First-principles data

* U3ReO12 (Im-3m): MACE-MPA-0 (machine-learned potential) volume 17.2 Å³ per atom
* Hf2Zr7 (P-62m), Ti substituting for Zr (11-fold site), 1 in 21: r2SCAN meta-GGA lattice constant a 8.705 Å, lattice constant c 3.142 Å, mean distance from the doped site to its 11 nearest neighbours 3.105 Å, change in volume per atom -0.840 %
* 1T-ZrS2 (P-3m1): DFT-LDA calculated band gap 0.75 eV; vs measured: band gap 1.82 eV
* MoP2 (Cmc2_1), Lu_Mo, on 1 of 12 sublattice sites: DFT (PBEsol) density of states within about 0.4 eV of the Fermi level 0.238 states/eV per atom
* SrMn2F6 (P-31m), V_F^0, supercell size: 27 atoms: r2SCAN meta-GGA net spin moment of the cell 29 μB, largest spin moment on one atom 4.434 μB
* SrPdAuAs2(100) slab (P4/nmm), slab thickness = 4.5 Å: HSE06 hybrid DFT (remark: doubtful) work function 3.96 eV
* TiCoGe2(100) slab (P4/nmm), slab thickness = 9.2 Å: optPBE-vdW density of states within about 0.2 eV of the Fermi level 0.634 states/eV per atom
* Pb4SnSSe4 (I4/m), (100) surface, 14.3 Å film: DFT (PBEsol) ionization energy 4.37 eV